Computed values

1. CrFe2 (Fmmm): MEAM (force field) (remark: not the ground state) cell volume per atom 11.8 Å³ per atom